PBEsol on r²SCAN geometries gives interstitial P in amorphous TaC (optimized from starting points in the largest free-volume pockets, avg. over sites) (remark: the same calculation in r2SCAN missed its lab check; a learned potential made the glass; the glass settled further at some sites; single hops understate the barrier to diffusion) an E$_{m}$ of the easiest single hop of 1.51 eV and a solution energy at the saddle point of the lowest-barrier hop, relative to bulk P of 1.16 eV. PBEsol on r²SCAN geometries gives interstitial In in amorphous Cu$_{50}$Zr$_{50}$ (optimized from starting points in the largest free-volume pockets, avg. over sites) (remark: the same calculation in r2SCAN missed its lab check; a learned potential made the glass; some hops don't start from their lowest state; some hops end in hardly any well; single hops understate the barrier to diffusion) an E$_{m}$ of the easiest single hop of 0.73 eV. PBEsol on r²SCAN geometries gives interstitial Sn in amorphous Ni$_{60}$Nb$_{40}$ (optimized from starting points in the largest free-volume pockets, avg. over sites) (remark: the same calculation in r2SCAN missed its lab check; a learned potential made the glass; other atoms move most in some hops; single hops understate the barrier to diffusion) an E$_{m}$ of the easiest single hop of 1.48 eV. RPBE on r²SCAN geometries predicts that interstitial Pd in amorphous Ta$_{39}$Al$_{14}$N$_{47}$ (optimized from starting points in the largest free-volume pockets, avg. over sites) (remark: the same calculation in r2SCAN missed its lab check; a learned potential made the glass; other atoms move most in some hops; single hops understate the barrier to diffusion) has an E$_{m}$ of the easiest single hop of 0.97 eV and a solution energy at the saddle point of the lowest-barrier hop, relative to bulk Pd of 1.91 eV. PBEsol on r²SCAN geometries predicts that an extra W atom in amorphous W64B20N16 (relaxed from the largest voids, mean over sites) (remark: the same calculation in r2SCAN missed its lab check; a learned potential made the glass; other atoms move most in some hops; single hops understate the barrier to diffusion) has an E$_{m}$ of the easiest single hop of 2.47 eV and a solution energy at the saddle point of the lowest-barrier hop, relative to bulk W of 2.94 eV. RPBE on r²SCAN geometries gives interstitial Pd in amorphous Ru$_{70}$Ta$_{30}$ (optimized from starting points in the largest free-volume pockets, avg. over sites) (remark: the same calculation in r2SCAN missed its lab check; a learned potential made the glass; some hops end in hardly any well; single hops understate the barrier to diffusion) an E$_{m}$ of the easiest single hop of 1.69 eV.